{"formula": "CuPbBi", "sg": "F-43m", "xc": "PET-OMat-S (machine-learned potential)", "bulk modulus [GPa]": 53}
{"formula": "Nb2MoO8", "sg": "P1", "xc": "DFT-PBEsol", "bulk modulus [GPa]": 145}
{"formula": "NiGeF6", "sg": "R-3", "xc": "MACE-MPA-0 (machine-learned potential)", "bulk modulus [GPa]": 34}
{"formula": "Hf8Rh2AgAu", "sg": "I4/mmm", "xc": "DFT-PBEsol", "bulk modulus [GPa]": 147}
{"formula": "Mg2WAu3", "sg": "P4/mmm", "xc": "MACE-MPA-0 (machine-learned potential)", "bulk modulus [GPa]": 123}
{"formula": "Ag2CdSiTe4", "sg": "I-42m", "xc": "DFT-PBEsol", "bulk modulus [GPa]": 48}
{"formula": "Sc2GeS4", "sg": "R-3m", "xc": "MACE-MPA-0+D3(BJ) (machine-learned potential)", "bulk modulus [GPa]": 36}
{"formula": "RhPdCuAl", "sg": "F-43m", "xc": "DFT-HSE06", "bulk modulus [GPa]": 188}
{"formula": "TiMo2Al", "sg": "F-43m", "xc": "MACE-MPA-0 (machine-learned potential)", "bulk modulus [GPa]": 180}
{"formula": "NaZnSeH", "sg": "R-3m", "xc": "DFT-PBEsol", "bulk modulus [GPa]": 35}
{"formula": "TaCo3Zn2", "sg": "P4/mmm", "xc": "PET-OMat-S (machine-learned potential)", "bulk modulus [GPa]": 165}
{"formula": "ordered Sn0.75Si0.25O2", "sg": "Immm", "xc": "PET-OMat-S (machine-learned potential)", "bulk modulus [GPa]": 181}
{"formula": "TiIr4Al3", "sg": "I4/mmm", "xc": "DFT-r2SCAN", "bulk modulus [GPa]": 249}
{"formula": "KTlPdCl3Br", "sg": "Pm", "xc": "DFT-PBEsol", "bulk modulus [GPa]": 15}
{"formula": "Hf3Sc2Zn", "sg": "P4/mmm", "xc": "DFT-PBEsol", "bulk modulus [GPa]": 90}
{"formula": "LaLuS2", "sg": "R-3m", "xc": "DFT-PBEsol", "bulk modulus [GPa]": 98}
{"formula": "AlMo5", "sg": "Cmmm", "xc": "DFT-HSE06", "bulk modulus [GPa]": 245}
{"formula": "Au2Sn", "sg": "I4/mmm", "xc": "DFT-r2SCAN", "bulk modulus [GPa]": 96}
{"formula": "RbTaOBr4", "sg": "C2", "xc": "SevenNet-l3i5+D3(BJ) (machine-learned potential)", "bulk modulus [GPa]": 18}
{"formula": "Ta4WCr", "sg": "P4/mmm", "xc": "DFT-PBEsol", "bulk modulus [GPa]": 230}
{"formula": "Zn3PI3", "sg": "Pm", "xc": "DFT-PBEsol", "bulk modulus [GPa]": 29}
{"formula": "RhNiP", "sg": "F-43m", "xc": "DFT-PBEsol", "bulk modulus [GPa]": 230}
{"formula": "SrAg3Ga2", "sg": "P6/mmm", "xc": "DFT-PBEsol", "bulk modulus [GPa]": 71}
{"formula": "Ti4TaC4", "sg": "I4/m", "xc": "DFT-PBEsol", "bulk modulus [GPa]": 232}